Compound, Case, Functional, Remark, "O 1s core-level binding energy (CLBE, from the surface's pre-adsorption vacuum level, aligned to one measured peak) [eV]", O 1s BE shift from the substrate signal [eV]
"aminated monoclinic HfO2(001), with 3.8 bridging NH2 and 3.8 bridging OH per nm²", "O atom (bonded to O, and to Hf of the surface; accepting an H bond from N) of intact adsorbed O3, coverage 0.95 per nm²", PBEsol ΔSCF on r2SCAN+rVV10 geometries, "its lab check passed, but had no case like this; the surface is metastable, as it has a lower form; at best metastable, as a reacted form is lower; a bond of the surface opens", 535.91, 1.10